| Formula | Symmetry | Method | Bulk modulus [GPa] |
|---|---|---|---|
| Ir2Pt | Immm | PET-OMAD-S (machine-learned potential) | 312 |
| In2GaAl2Sb5 | Imm2, orthorhombic | PET-OMat-S (machine-learned potential) | 42 |
| ZrNbVN3 | Cm, monoclinic | PET-OMAD-S (machine-learned potential) | 274 |
| LaCuSb | I41md, tetragonal | PBEsol | 83 |
| GaAlSe3 | Cc, monoclinic | PBEsol | 32 |
| vacancy-ordered double perovskite Cs2TeCl6 | Fm-3m | PBEsol | 11 |
| Zr3Ti3Ge2Sb | P-62m, hexagonal | PBEsol | 136 |
| Ti3Rh2CoAl3 | P-62m | MACE-MPA-0 (machine-learned potential) | 160 |
| Zn3HgSe4 | Cm, monoclinic | PBEsol | 60 |
| CoAlSi | P21/m, monoclinic | PBEsol | 153 |
| Ca3ZnO4 | Cmmm | MACE-MPA-0 (machine-learned potential) | 111 |
| InAlSb2 | P3m1 | PBEsol | 48 |
| CdInSbSe | R3m | PBEsol | 45 |
| TaPd2In | P4/mmm, tetragonal | PBEsol | 171 |
| Cd3HgZn2S6 | P3m1, trigonal | PBEsol | 65 |
| Na2CdSiS3Te | Cm, monoclinic | PET-MAD-S 1.6 (machine-learned potential) | 33 |
| Mo6AlGe | Pm-3, cubic | HSE06 | 256 |
| Mg3Rh4Al | P4/mmm, tetragonal | PBEsol | 143 |
| MgTlO6Cl | P312, trigonal | HSE06 | 139 |
| SrCa3Zn2 | P4/mmm | PBEsol | 24 |
| Ba2SrNBi | P4/mmm, tetragonal | PET-MAD-S 1.6+D3(BJ) (machine-learned potential) | 44 |
| Zr4TiNbN6 | P3m1, trigonal | SevenNet-0 (machine-learned potential) | 263 |
| WNi2 | P6/mmm | HSE06 | 280 |
| AgMgSbO4 | I-4, tetragonal | MACE-MPA-0 (machine-learned potential) | 43 |
| LiBaGaSb2 | I-4m2 | PBEsol | 40 |
| LuTlSe2 | R-3m, rhombohedral | PET-OMAD-S (machine-learned potential) | 41 |
| VMnFeSn | F-43m, cubic | HSE06 | 231 |
| BaCaCuIn | R3m, rhombohedral | PBEsol | 19 |
| Ti3CrN4 | Pm-3m, cubic | MACE-MPA-0 (machine-learned potential) | 226 |
| ScCoPdIn | F-43m | PBEsol | 134 |
| TaW3 | P4/nmm | PBEsol | 293 |
| Sn3PbSi2 | Imm2 | LDA | 55 |